Computed values

With r2SCAN meta-GGA, we obtain for hexagonal Ni2SnTe2 (P63/mmc) a mass per unit volume of 7.71 g/cm³, a ΔE vs. competing phases of -26 meV per atom, a cohesive energy of 3.67 eV per atom and a DOS at EF of 0.64 per eV per atom.
With r2SCAN+rVV10, we obtain for 6R-PbI2 (R-3m) a mass per unit volume of 5.99 g/cm³, a ΔE vs. competing phases of -731 meV per atom and a cohesive energy of 2.73 eV per atom. Experimentally, PbI2 (2H, P-3m1) has a density of 6.16 g/cm³. Experimentally, PbI2 (P-3m1) has a cohesive energy of 1.97 eV per atom.
Calculations on cubic Li2O4S (Fd-3m) with r2SCAN meta-GGA yield a mass per unit volume of 2.97 g/cm³ and a cohesive energy of 4.44 eV per atom. When Li2O4S (α, monoclinic, P21/c) is measured, the density is 2.21 g/cm³.
Calculations on orthorhombic NbSn3 (Cmce) with r2SCAN+rVV10 yield a mass per unit volume of 7.24 g/cm³, a ΔE vs. competing phases of 136 meV per atom, a cohesive energy of 4.28 eV per atom and a DOS at EF of 0.19 per eV per atom.
With r2SCAN meta-GGA, we obtain for triclinic CGa7Ni7 (P-1) (without spin polarization) a mass per unit volume of 8.50 g/cm³, a cohesive energy of 4.16 eV per atom and a DOS at EF of 0.339 per eV per atom.
Calculations on tetragonal AsInNiO6 (P42nm) with r2SCAN+rVV10 yield a mass per unit volume of 6.31 g/cm³, a ΔE vs. competing phases of 204 meV per atom and a cohesive energy of 4.33 eV per atom.
With r2SCAN+rVV10, we obtain for rhombohedral Ag3BO3 (R32) a mass per unit volume of 6.97 g/cm³, a ΔE vs. competing phases of 62 meV per atom, a cohesive energy of 4.46 eV per atom and a DOS at EF of 0.17 per eV per atom.
Calculations on monoclinic AlNi5 (P2/m) with DFT (PBE) yield a mass per unit volume of 7.87 g/cm³, a ΔE vs. competing phases of 74 meV per atom, a cohesive energy of 4.75 eV per atom and a DOS at EF of 1.36 per eV per atom.